Computed values

rev-vdW-DF2 predicts that imidazole adsorbed on bare TiN(100) (0.86 intact molecules per nm²) has a shortest bond from adsorbate N to surface Ti of 2.26 Å.